Calculated properties

| Formula | Space group | System | Method | Remark | Result |
|---|---|---|---|---|---|
| orthorhombic IrMo4Pt3 | Pmm2 | -1.5% biaxial strain parallel to (001) | DFT (LDA) | doubtful | strain-induced change in total energy 14.28 meV atom⁻¹ |
| tetragonal BaIn6Zr | P4/mmm | uniaxially strained by +2% along [001], zero transverse strain | PET-MAD-S 1.6 (machine-learned potential) | - | strain-induced change in total energy 2.558 meV atom⁻¹; stress along the uniaxial loading direction (positive for tension) 1.561 GPa |
| Ag3Zn3CdSn | Pmm2 | +1.6% biaxial strain in the (100) plane | MACE-MPA-0 (machine-learned potential) | - | strain-induced change in total energy 2.102 meV atom⁻¹; average in-plane stress (tensile positive) 1.067 GPa |
| orthorhombic C4MoW3 | Amm2 | +1.5% axial strain in the [100] direction | MACE-MPA-0 (machine-learned potential) | - | strain-induced change in total energy 4.206 meV atom⁻¹; stress along the uniaxial loading direction (positive for tension) 8.677 GPa |
| SiGe | Ama2 | +4.5% shear strain between [001] and [010] | DFT (LDA) | - | strain-induced change in total energy 9.648 meV atom⁻¹; shear stress σ_s 3.322 GPa |
| 15R-zinc sulfide | - | +0.5% axial strain in the [1-100] direction | PBE+D3(BJ) | - | strain-induced change in total energy 0.027 meV atom⁻¹; stress along the uniaxial loading direction (positive for tension) 0.469 GPa |
| hexagonal Co4NbTa | P-6m2 | +1.6% (0001) biaxial strain, out-of-plane dimension fixed | PET-OMat-S (machine-learned potential) | - | strain-induced change in total energy 9.658 meV atom⁻¹; average in-plane stress (tensile positive) 7.373 GPa |
| monoclinic cadmium metastannate | C2/m | -1% biaxial strain parallel to (010) | DFT (PBE) | - | strain-induced change in total energy 1.941 meV atom⁻¹; average in-plane stress (tensile positive) -1.907 GPa |
| orthorhombic HfNi3Zr2 | Amm2 | +3.6% axial strain in the [100] direction | PET-OMat-S (machine-learned potential) | - | strain-induced change in total energy 6.806 meV atom⁻¹; stress along the uniaxial loading direction (positive for tension) 3.727 GPa |
| rhombohedral MoRh3Zr2 | R-3m | +1.5% biaxial strain parallel to (0001) | PET-OMat-S (machine-learned potential) | - | strain-induced change in total energy 6.944 meV atom⁻¹; average in-plane stress (tensile positive) 4.273 GPa |
| tetragonal potassium hexabromostannate | P4/mnc | +2.4% (001) biaxial strain, out-of-plane dimension fixed | DFT (PBE) | - | strain-induced change in total energy 1.777 meV atom⁻¹; average in-plane stress (tensile positive) 0.349 GPa |
| tellurium-I | - | +1.6% axial strain in the [1-100] direction | SevenNet-l3i5 (machine-learned potential) | - | strain-induced change in total energy 0.189 meV atom⁻¹; stress along the uniaxial loading direction (positive for tension) 0.104 GPa |